B3LYP gives RhIn8Bi8Sr7Ba8O48 in P1 a density of 7.04 g/cm³ and an energy above competing phases of 53 meV/atom. r²SCAN predicts that CdRu3Ta2 in P4/mmm has a formation energy of -0.37 eV per atom. r2SCAN+rVV10 gives the (310) surface of Mo8ClF47 in I4mm (remark: perhaps lowered by a distortion) a surface energy of 0.03 J/m². r2SCAN+rVV10 predicts that LiVP4O12·6H2O in P-1 has a shear modulus of 11 GPa and a Young's modulus of 29 GPa. r²SCAN gives the (0001) surface of Au3Ag3Li in P6_3/m a work function of 4.48 eV. HSE06 predicts that Ni36Zn3CdO40 in P-1 has a density of 6.87 g/cm³ and an energy above competing phases of 23 meV/atom. r2SCAN+rVV10 predicts that a neutral cadmium-site vacancy in Cd4TeSe2S in I-42m (Cd-rich growth conditions) has a formation energy of 3.31 eV. r²SCAN gives Mn4CsS8 in R-3m a shear modulus of 12 GPa and a Young's modulus of 31 GPa.